First-principles data

Calculations on monoclinic YCuGa [No. 12] with r2SCAN+rVV10 yield a V/N of 19 Å³/atom.
With OFR2, we obtain for trigonal InSbSSe2 [No. 156] (-0.5% [11-20] uniaxial strain) a m_h* (harmonic average over directions) of 0.524 m0 and an optical transition energy (median) of 3.132 eV.
Calculations on TlMgSbBr6 [P312] with r2SCAN yield a V/N of 35 Å³/atom.
With MS0, we obtain for tetragonal Cd2Be3Se5 [No. 119] an electron effective mass m* of 0.19 m0.
Calculations on monoclinic Zr4NiPt3Ge4 [No. 6] (+3% [010] uniaxial strain) with MS-B86bl yield an electronic DOS in a window of about ±0.4 eV centered on the Fermi energy of 0.358 states/eV per atom.
Calculations on tetragonal La2Ni4CuSi3 [No. 115] (under biaxial strain of -0.5% in the (110) plane) with PBEsol yield a R(589 nm) of 53.42 %, a refractive index at 589 nm of 2.493, an extinction coefficient at 589 nm of 3.034, a refractive index at 193 nm of 1.637 and an extinction coefficient at 193 nm of 1.868.
Calculations on CdScPdNi [F-43m] with PBEsol yield a V/N of 16 Å³/atom.
Calculations on tetragonal hafnium germanate [No. 119] with AM05 (remark: without LO-TO splitting) yield a maximum zone-center phonon frequency (no LO-TO splitting) of 735 1/cm.
With PBEsol+SOC, we obtain for NaCl-type zinc telluride an electronic DOS in a window of about ±0.2 eV centered on the Fermi energy of 0.520 states/eV per atom.
Calculations on Xe [P63/mmc] (at 4 GPa) with HSE06+BSE yield a real part of the complex refractive index at 589 nm with excitonic effects of 1.883. When Xe (solid, Fm-3m) at ambient pressure is measured, the refractive index is 1.49 (40 K).
Calculations on tetragonal CoSnF6 [No. 87] (AFM, alternating (001) planes) with PBEsol yield a maximum site-projected spin moment of 2.588 Bohr magnetons.
With HSE06, we obtain for cubic Mn4Se3S [No. 215] (remark: not the ground state) a magnetic moment of 2.5 μB/atom.